Simulation summary

* PbLa2I2 (No. 164), two-dimensional crystal, layer number N = 1: HISS+SOC theoretical E_g (direct) 0.764 eV, hole effective mass m_h* harmonically averaged over directions 0.348 m_e
* Pb2HgS2I2 (C2/m), (010) surface, 6.6 Å film: PBEsol theoretical E_g (direct) 1.639 eV